GGA-PBEsol gives P replacing Te (PTe) (site 2 of 2) in SbSiTe₂Y₄ (space group P2/m, monoclinic) (doped with 25% phosphorus) a N(E) within ~0.4 eV of E_F of 0.248 states/eV per atom.

r2SCAN meta-GGA predicts that a neutral As vacancy (site 1 of 2) in TaNb3As2P2 (space group C2) (32-atom cell) has a N(E) within ~0.4 eV of E_F of 0.350 states/eV per atom.

r²SCAN+D3(BJ) predicts that Bi replacing S (BiS) in Ge₂S₂Se₈Sn₃ (space group P-3m1, trigonal) (on 1 of 6 sublattice sites) has a N(E) within ~0.4 eV of E_F of 0.366 states/eV per atom.

HSE06 hybrid DFT predicts that CoGe₃Ni₂PdZr₂ (space group Amm2, orthorhombic) has a N(E) within ~0.4 eV of E_F of 0.427 states/eV per atom.

r2SCAN meta-GGA gives As replacing Mn (AsMn) in Heusler Co₂GeMn (on 1 of 8 sublattice sites) a N(E) within ~0.4 eV of E_F of 0.320 states/eV per atom, a spin polarisation in the vicinity of the Fermi level of 59.40 %, a net spin magnetization integrated over the cell of 38.18 μB and a largest local magnetic moment (spin contribution) of 3.341 μB.

HSE06 hybrid DFT predicts that As replacing Ge (AsGe) (site 1 of 3) in AlBa₂Ge₄Mg₃ (space group P-4m2, tetragonal) (doped with 5% arsenic) (remark: doubtful: the cells may differ in a second way, such as a distortion that only some of them made, so their differences needn't come from the stated change) has a N(E) within ~0.4 eV of E_F of 0.174 states/eV per atom.

HSE06 hybrid DFT predicts that Si substituting for In (next to 11 Ag and 1 In) in Ag13In3 (space group Amm2) (1 in 6) has a N(E) within ~0.4 eV of E_F of 0.234 states/eV per atom.

optPBE-vdW gives a neutral Ti vacancy (VTi) in NTi₃Zn (space group P6₃/mmc, hexagonal) (calculated in a cell of 30 atoms) a N(E) within ~0.4 eV of E_F of 0.657 states/eV per atom.

HSEsol predicts that AlFeMnRu (space group R3m, rhombohedral) has a N(E) within ~0.4 eV of E_F of 0.429 states/eV per atom, a spin polarisation in the vicinity of the Fermi level of -21.16 % and a largest local magnetic moment (spin contribution) of 3.845 μB.

GGA-PBEsol gives FeGeScSiZr (space group Cm, monoclinic) a N(E) within ~0.4 eV of E_F of 0.703 states/eV per atom and a ΔH_mix relative to ScZrFeGe₂ (C2/m) and ScZrFeSi₂ (C2/m) of 0.279 meV/atom.

HSEsol predicts that the neutral O interstitial (Oᵢ) in Mg₃Sr₄ (space group P6/mmm, hexagonal) (calculated in a cell of 42 atoms) has a N(E) within ~0.4 eV of E_F of 0.826 states/eV per atom.

HSE06 hybrid DFT gives Ge₅Si₇Sn₄ (space group Cm, monoclinic) a N(E) within ~0.4 eV of E_F of 0.023 states/eV per atom.

MS-PBEl gives SiSn (space group I-4m2, tetragonal) a N(E) within ~0.4 eV of E_F of 0.071 states/eV per atom.

r2SCAN meta-GGA gives Sb replacing As (SbAs) in Th3P4-type As₄Pa₃ (on 1 of 16 sublattice sites) a N(E) within ~0.4 eV of E_F of 1.714 states/eV per atom.

HISS gives CuMg₇O₈ (space group P4/mmm, tetragonal) a N(E) within ~0.4 eV of E_F of 0.072 states/eV per atom.

GGA-PBEsol gives cubic Laves phase lanthanum dialuminide (space group Fd-3m, cubic) a N(E) within ~0.4 eV of E_F of 0.632 states/eV per atom.

MGGAC gives CoGa₄RuSc₃ (space group P3, trigonal) a N(E) within ~0.4 eV of E_F of 0.509 states/eV per atom.

Measurements on CoFe (ordered CsCl type, Pm-3m) find an ordered moment of 3.05 μB (for Fe, approximate). GGA-PBEsol gives CoFe (space group P-6m2) (remark: doubtful: it relaxed to a cell whose proportions differ from the given one's by over 8%) a N(E) within ~0.4 eV of E_F of 1.851 states/eV per atom, a spin polarisation in the vicinity of the Fermi level of 4.83 % and a largest local magnetic moment (spin contribution) of 0.141 μB.

r²SCAN+SOC predicts that Hg replacing Ag (HgAg) in Ag₂Ca₅Cd (space group Fmmm, orthorhombic) (on 1 of 8 sublattice sites) has a N(E) within ~0.4 eV of E_F of 0.674 states/eV per atom.

r²SCAN+SOC gives Ba replacing La (BaLa) in Cu₂La₂O₅ (space group Pbam, orthorhombic) (on 1 of 8 sublattice sites) a N(E) within ~0.4 eV of E_F of 0.229 states/eV per atom.

r²SCAN+SOC predicts that Li₃MgRh₄Zn₄ (space group Cm, monoclinic) has a N(E) within ~0.4 eV of E_F of 0.419 states/eV per atom.

r2SCAN meta-GGA gives O replacing C (OC) (next to 2 Cr, 1 Hf and 3 Ti) in C₄CrHfTi₂ (space group P-1, triclinic) (on 1 of 16 sublattice sites) a N(E) within ~0.4 eV of E_F of 0.265 states/eV per atom, a spin polarisation in the vicinity of the Fermi level of 45.90 %, a net spin magnetization integrated over the cell of 8.246 μB and a largest local magnetic moment (spin contribution) of 2.099 μB.

HSE06 hybrid DFT gives neutral In on the Nb site (InNb) in InNb₂ (space group I4/mmm, tetragonal) (calculated in a cell of 27 atoms) a N(E) within ~0.4 eV of E_F of 0.530 states/eV per atom.

HSEsol predicts that Ru₃ScTi₂ (space group P4/mmm, tetragonal) has a N(E) within ~0.4 eV of E_F of 0.286 states/eV per atom.